DFT results

At the r2SCAN+rVV10 level, FeSbSe(11-1) surface (P21/c) (NM calculation) shows a surface energy of 1.39 J/m2.

At the r2SCAN+rVV10 level, Sc5Se6S2(100) surface (P4332) shows a surface energy of 0.58 J/m2.

At the r²SCAN level, Fe2CoRhPd(001) surface (I4mm) shows a surface energy of 1.69 J/m2.

At the r2SCAN+U level, the (-111) surface of Mg4NbV4P15O48 (P1) shows a surface energy of 0.83 J/m2.

At the r2SCAN+rVV10 level, KBi3O3SIF(001) surface (P21/m) shows a surface energy of 0.10 J/m2.

According to r2SCAN+U, CuBe4AlO6(11-20) surface (P63/mmc) has a surface energy of 1.57 J/m2.

At the r²SCAN level, Hf2Ta2C3N(100) surface (P4/mmm) shows a surface energy of 1.67 J/m2.

At the r²SCAN level, SrLaMgSbO6(100) surface (Pc) shows a surface energy of 1.49 J/m2.

At the r²SCAN level, CaHf4O9(121) surface (I-4) shows a surface energy of 1.04 J/m2.

At the r²SCAN level, Ru3B2(20-21) surface (P63/mmc) shows a surface energy of 2.85 J/m2.

According to r²SCAN, the (3-1-24) surface of Ta13ZnC14 (R-3) has a surface energy of 1.67 J/m2.

At the r²SCAN level, SmCoGe2(131) surface (Cmcm) (NM calculation) shows a surface energy of 1.22 J/m2.

According to r²SCAN, NiZnAs(211) surface (Pnma) (NM calculation) has a surface energy of 0.75 J/m2.

At the r²SCAN level, barium nitridoborate(110) surface (Pm-3m) (remark: may be polar) shows a surface energy of 0.95 J/m2.

According to r²SCAN, LiSrBiMoO6(0001) surface (R3) has a surface energy of 0.47 J/m2.

At the r²SCAN level, Al3W8N16(0001) surface (R-3m) shows a surface energy of 1.02 J/m2.

At the r²SCAN level, Ti4AgGa7Al4(111) surface (P-42m) shows a surface energy of 1.59 J/m2.

According to r2SCAN+U, wolframite nickel tungsten oxide(110) surface has a surface energy of 1.00 J/m2.

According to r²SCAN, La2WO6(132) surface (Ccce) has a surface energy of 0.80 J/m2.

At the r²SCAN level, Hf2Ta4Rh7Sb6As(100) surface (P1) shows a surface energy of 1.64 J/m2.

At the r²SCAN level, the (211) surface of La3Cu3Sb4 (I-43d) (remark: may be polar) shows a surface energy of 1.02 J/m2.

According to r²SCAN, the (11-20) surface of Sr3LuScO6 (R-3c) has a surface energy of 0.97 J/m2.

At the r2SCAN+rVV10 level, CuHg2Cd8MoTe8Se4(100) surface (Cm) (remark: may be polar) shows a surface energy of 0.35 J/m2.

According to r²SCAN, RbInO2(10-17) surface (R-3m) has a surface energy of 0.57 J/m2.